Calculated properties

| Compound | Symmetry | Theory | Result |
|---|---|---|---|
| double perovskite strontium nickel tungstate | I4/m, tetragonal | r2SCAN+U | Ni-site μ$_{spin}$ magnitude (incl. SOC) 1.71 μ_B |
| C$_{20}$H$_{30}$Cl$_2$MnN$_8$O$_4$ | P$\bar{1}$, triclinic | r2SCAN+rVV10 | d$_{NN}$(Mn–N) 2.17 Å |
| Ca$_2$Au$_6$Si$_3$ | P$\bar{6}$2m, hexagonal | DFT-r2SCAN | avg. Bader charge (Ca) 1.47 e; avg. Bader charge (Au) -0.85 e; avg. Bader charge (Si) 0.72 e |
| PbAm$_2$O$_2$ | I4/mmm, tetragonal | DFT-HSE06 | computed E$_g$ 0.00 eV |